First-principles data

When hexagonal FrNpSe2 (P6_3/mmc, No. 194) is calculated with r2SCAN+rVV10, the electric field gradient (EFG) Vzz at francium nuclei is -35.4 ×10²¹ V/m², the quadrupole asymmetry parameter for francium is 0.03, the electric field gradient (EFG) Vzz at selenium nuclei is -0.57 ×10²¹ V/m² and the quadrupole asymmetry parameter for selenium is 0.67.